| Crystal | Case | Theory | Result |
|---|---|---|---|
| hydroxylated monoclinic HfO2(001), with 7.6 bridging OH per nm² | reaction O-H* + O-AlMe(OiPr)* → (O)2Al(OiPr)* + CH4 (later ligand exchange; following O-H* + AlMe2(OiPr) → O-AlMe(OiPr)* + CH4; the grafted Al is bonded to two O and one OH of the surface), 1.06 nm² cell | r²SCAN+rVV10 | saddle-point distance R(H···C) of the bond formed in the reaction 1.37 Å; saddle-point distance R(O···H) of the bond broken in the reaction 1.25 Å; saddle-point distance R(Al···C) of the bond broken in the reaction 2.14 Å; lower bound on the imaginary frequency of the transition state 1150 cm⁻¹ |
| Ge(100)-(2×1), with one SH and one H on each dimer, and every SH on the same side of the row | reaction S-H* + InMe3 → S-InMe2* + CH4 (first ligand exchange), 1.28 nm² cell | r²SCAN+rVV10 | R(H-C) in the transition-state geometry, new bond 1.63 Å; R(In-S) in the transition-state geometry, new bond 2.81 Å; R(S-H) in the transition-state geometry, bond broken 1.53 Å; R(In-C) in the transition-state geometry, bond broken 2.35 Å; lower bound on the imaginary frequency of the transition state 757 cm⁻¹ |